Crystal  Case  Method  Remark  Zn 2p3/2 core ionization energy (relative to the vacuum level of the surface with no adsorbate, calibrated using one experimental peak) [eV]
pristine am-InGaZnO<sub>4</sub> surface  surface Zn atom (bonded to 2 O, and to C of the adsorbate; 1.4 Å below the adsorbate-free surface's top heavy atom) beside the adsorbed product of the step AlMe2* → AlMe* + Me* (earlier: AlMe3 monomer dissociates at its bond to Me), coverage 0.86 per nm²  PBEsol ΔSCF on r2SCAN+rVV10 geometries  its lab check passed, but had no case like this; one small patch, and a learned potential made the glass; its calibration, in a metal, may not carry over; the product may have lower forms  1027.39
hydroxylated wurtzite ZnO(0001) (5.6 bridging OH/nm²)  surface Zn atom (bonded to 4 O, and to O of the adsorbate; 1.1 Å below the adsorbate-free surface's top heavy atom) beside intact adsorbed MoO2Cl2, coverage 0.92 per nm²  r2SCAN ΔSCF on r2SCAN+rVV10 geometries  its lab check passed, but had no case like this; the slab has an unscreened polarization field; partly dissociated, with a bond stretched by over 18%; the slab's own field lowers the top's lines by roughly 0.2 eV against the substrate's; its calibration, in a metal, may not carry over; a bond of the surface opens  1024.17